r²SCAN+rVV10 gives an orthorhombic Na₃Ca₂TaO₆(001) slab [Fddd] (9.8 Å film) a surface energy of 1.2 J m⁻².